vanadium nitride (VN) in F4̄3m by LAK -> average DOS within approximately ±0.2 eV of the Fermi level 1.051 states/eV per atom, average band velocity magnitude at E_F 2.465 10⁵ m/s, ΔE relative to the B1 phase 129.7 meV per atom
Re₂SSe₂Te in P3m1 by PBE+D3(BJ) -> ΔE_f -0.10 eV per atom
TiCrCN in Pmmm, under +3% shear between [010] and [001] by DFT (LDA) -> average DOS within approximately ±0.4 eV of the Fermi level 0.370 states/eV per atom, highest spin magnetic moment among all atomic sites 1.841 μB
SiGe in Cm, +0.8% biaxial strain in the (010) plane by Tersoff (force field) -> E_strained − E_unstrained 1.593 meV per atom, direction-averaged in-plane stress σ_ip (positive for tension) 1.469 GPa